Task: estimate the r2SCAN+rVV10 result for monolayer ZrS2 on Cr(100) (remark: the sheet didn't stay whole).
Answer: work per unit area to rigidly separate the interface 4.048 J m⁻², height of the monolayer above the substrate surface 1.479 angstrom, WF of the contact 4.142 eV and ΔE_vac on adding the sheet 1.099 eV

Q: What does r2SCAN+rVV10 give for single-layer phosphorene on a vanadium disulfide electrode?
A: The work per unit area to rigidly separate the interface is 0.346 J m⁻², the height of the monolayer above the substrate surface is 3.255 angstrom, the WF of the contact is 5.668 eV and the ΔE_vac on adding the sheet is -0.435 eV.